First-principles data

We ran HSE06 on the tetragonal Ga4NPAs2 (100) surface (I-42m, tetragonal) (t_film = 10.6 Å) and found that its calculated energy band gap is 0.80 eV.